crystal  symmetry  theory  result
rhombohedral AgFeO3  #148  r2SCAN+U  enthalpy of formation -0.81 eV per atom
orthorhombic Ta5Nb6W  #71  r2SCAN  position of the reflectivity dip 570 nm; reflectance at the dip 48 %